Computed values

BaAu2BiSb [P21/m] by r²SCAN+rVV10 → absorptive part of the interband relative permittivity at 0.5 eV 46, absorptive part of the interband relative permittivity at 0.75 eV 33, absorptive part of the interband relative permittivity at 1 eV 20, absorptive part of the interband relative permittivity at 1.25 eV 20, absorptive part of the interband relative permittivity at 1.5 eV 18, absorptive part of the interband relative permittivity at 2 eV 16
CaGdCuSe2S [Cmcm, No. 63] by r2SCAN meta-GGA → Ca-site V_zz -1.44 ×10²¹ V/m², η_Q(Ca) 0.81, magnitude of the Ca quadrupole coupling constant 1.42 MHz, highest zero-field quadrupole resonance frequency of the Ca nuclei 0.282 MHz, Gd-site V_zz 1.64 ×10²¹ V/m², η_Q(Gd) 0.10
Yb2MgSi2 [P4/mbm, No. 127] by r2SCAN meta-GGA → Mg-site V_zz 0.15 ×10²¹ V/m², η_Q(Mg) 0.01, magnitude of the Mg quadrupole coupling constant 0.735 MHz, highest zero-field quadrupole resonance frequency of the Mg nuclei 0.220 MHz, Si-site V_zz -2.64 ×10²¹ V/m², η_Q(Si) 0.11
Y3Ru2Sn3 [C2/m, No. 12] by r2SCAN meta-GGA → average Bader volume per Y atom 17.1 Å3, average Bader volume per Ru atom 24.0 Å3, average Bader volume per Sn atom 30.3 Å3